| Formula | Symmetry | System | Theory | Remark | Result |
|---|---|---|---|---|---|
| zinc-blende GaAs | - | (B<sub>Ga</sub> + O<sub>As</sub>) complex, q = +1, point group Cs | PBEsol at r²SCAN's lattice | the structure may be metastable in r2SCAN | bond length B-O (at the defect, 64-site cell, one k-point) 1.319 Å |
| MgO | Fm-3m | (B<sub>Mg</sub> + Ti<sub>Mg</sub>) complex, q = -1, point group Cs | HSE06 at r²SCAN's lattice | - | bond length B-O (at the defect) 1.347 Å |